Calculated properties

formula; symmetry; case; functional; remark; surface energy [J/m²]
Cu₂CdSiSe₃Te; No. 8; (010) surface, 8.2 Å thick; r2SCAN; -; 0.46
Zr₂Pd₂AlSb; No. 122; (110) surface, 8.8 Å thick; HSE06; doubtful: it includes the strain energy of another functional's geometry; 1.84
V₆W₅Mo; No. 71; (001) surface, 6.4 Å thick; HSE06; doubtful: it includes the strain energy of another functional's geometry; 3.41
NbNi; No. 123; (110) surface, 5.7 Å thick; LDA; doubtful: it includes the strain energy of another functional's geometry; 2.58
iron diantimonide; No. 58; (010) surface, 6.4 Å thick; PBEsol; -; 1.22
BaMgAsH; No. 129; (101) surface, 11.9 Å thick; PET-OMat-S (machine-learned potential); -; 0.60
OsSbTe; P21/c; (100) surface, 12.1 Å film; HSE03; doubtful: it includes the strain energy of another functional's geometry; 1.15
Sc₄RhPd₂Ag; No. 166; (101̄0) surface, 6.7 Å thick; r2SCAN; -; 1.47
ordered ScTe₀.₅Se₀.₅; No. 194; (112̄0) surface, 9.7 Å thick; HSE06; doubtful: it includes the strain energy of another functional's geometry; 0.83
YRh₄Ga₂Al; No. 166; (101̄0) surface, 5.0 Å thick; MACE-MPA-0 (machine-learned potential); -; 1.48
Pd₄Te; No. 114; (110) surface, 3.8 Å thick; HISS; doubtful: it includes the strain energy of another functional's geometry; 1.16
CaPtGe; No. 14; (001) surface, 13.9 Å thick; optB86b-vdW; doubtful: it includes the strain energy of another functional's geometry; 1.45